First-principles data

Within DFT-r2SCAN, Li4CaMo3O12 (P2/c) is found to have a mass per unit volume of 4.22 g/cm³, a decomposition energy ΔEd (compound minus competing phases) of 56 meV per atom and an E_coh of 5.36 eV/atom.
Sc3RuCl4 (I4/m) was studied in r2SCAN+rVV10, where its mass per unit volume equals 3.07 g/cm³, its decomposition energy ΔEd (compound minus competing phases) equals 34 meV per atom, its E_coh equals 4.92 eV/atom and its density of states at the Fermi energy equals 0.16 per eV per atom.
Within DFT-r2SCAN, Ba4NiFeMo2O12 (P4/mmm) is found to have a mass per unit volume of 6.64 g/cm³, a decomposition energy ΔEd (compound minus competing phases) of 13 meV per atom, an E_coh of 5.68 eV/atom and a density of states at the Fermi energy of 0.21 per eV per atom.
triclinic Ba₂₄HgHf₅O₃₄(O₂) (P1, triclinic) was studied in r2SCAN0, where its mass per unit volume equals 6.78 g/cm³ and its decomposition energy ΔEd (compound minus competing phases) equals 92 meV per atom.
trigonal CH₂BPS (P3m1, trigonal) was studied in r2SCAN+rVV10, where its mass per unit volume equals 2.03 g/cm³ and its E_coh equals 4.34 eV/atom.
Within DFT-r2SCAN, orthorhombic YScZr₄V₆N₆ (Pmm2, orthorhombic) is found to have a mass per unit volume of 6.25 g/cm³, a decomposition energy ΔEd (compound minus competing phases) of 38 meV per atom, an E_coh of 6.19 eV/atom and a density of states at the Fermi energy of 0.42 per eV per atom.
triclinic Tl₂HgCdInTa₃O₁₄ (P-1, triclinic) was studied in r2SCAN+rVV10, where its mass per unit volume equals 9.38 g/cm³, its decomposition energy ΔEd (compound minus competing phases) equals 25 meV per atom and its E_coh equals 5.46 eV/atom.
CaSe2O5 (C2/c) was studied in DFT-r2SCAN, where its mass per unit volume equals 3.61 g/cm³, its decomposition energy ΔEd (compound minus competing phases) equals 14 meV per atom and its E_coh equals 4.22 eV/atom.
hexagonal LiVSi₂N₄ (P6₃/mmc, hexagonal) was studied in r2SCAN+rVV10, where its mass per unit volume equals 3.91 g/cm³, its decomposition energy ΔEd (compound minus competing phases) equals 263 meV per atom and its E_coh equals 5.55 eV/atom.
monoclinic Ti₅Sn₂O₁₂ (P2₁/m, monoclinic) was studied in r2SCAN+U+rVV10, where its mass per unit volume equals 2.93 g/cm³ and its decomposition energy ΔEd (compound minus competing phases) equals 118 meV per atom.
Within DFT-r2SCAN, tetragonal NbGeSb (P4/nmm, tetragonal) is found to have a mass per unit volume of 8.31 g/cm³, a decomposition energy ΔEd (compound minus competing phases) of -47 meV per atom, an E_coh of 4.66 eV/atom and a density of states at the Fermi energy of 0.23 per eV per atom.
Within r2SCAN+U, trigonal Ba₂CdMnO₄ (P3₁21, trigonal) is found to have a mass per unit volume of 5.65 g/cm³ and a decomposition energy ΔEd (compound minus competing phases) of 93 meV per atom.